First-principles data

Cl on C's site next to Si on C's site in 4H-SiC (P63mc) (4H polytype, charge +1, on the C site with 4 Si at 1.88 to 1.90 Å and the C site with 4 Si at 1.89 Å, atom: Si with 4 Si at 2.13 to 2.17 Å, part of the defect) was studied in PBEsol ΔSCF on r2SCAN geometries (remark: such values missed their lab check; the frozen core may make Si's shifts 10 to 20% too large), where its Si 2p BE shift referenced to the mean over Si sites in the pristine host equals -2.20 eV. A Si atom (bonded to 4 O at 1.59 to 1.67 Å; 2.3 Å from the defect's centre; 0.9 Å into the amorphous SiO2 from the interface) at interstitial H (charge +1; 1.7 Å into the amorphous SiO2 from the interface) in a stack of monoclinic HfO2(001) on amorphous SiO2 was studied in HSE06 ΔSCF (remark: atoms' shifts narrowly missed their lab check; one small model of the interface; the frozen core made Si's shifts 12% too large in test molecules), where its Si 2p CLS vs. the same atom with the defect absent equals 1.17 eV. A Si atom (bonded to 2 Si at 2.34 to 2.38 Å and 1 Ge at 2.40 Å; 0.0 Å from the defect's centre; 0.3 Å into the Si0.75Ge0.25 from the interface) at a Si dangling bond (backed by two Si and one Ge) (charge -1; 0.3 Å into the Si0.75Ge0.25 from the interface) in a stack of nitrided SiO2 on Si0.75Ge0.25(110) coherently strained to Si was studied in HSE06 ΔSCF (remark: atoms' shifts narrowly missed their lab check; one small model of the interface; the frozen core made Si's shifts 12% too large in test molecules), where its EB(Si 2p) − ⟨EB⟩(Si 2p inside defect-free Si0.75Ge0.25) equals -1.50 eV. Within HSE06 ΔSCF, a Si atom (bonded to 4 C at 1.88 to 1.91 Å; 4.5 Å from the defect's centre; 6.8 Å into the 4H-SiC from the interface) at interstitial H (charge +1; 4.8 Å into the 4H-SiC from the interface) in a stack of nitrided SiO2/4H-SiC(11-20) (remark: atoms' shifts narrowly missed their lab check; one small model of the interface; the frozen core made Si's shifts 12% too large in test molecules) is found to have a Si 2p CLS vs. the same atom with the defect absent of 0.39 eV.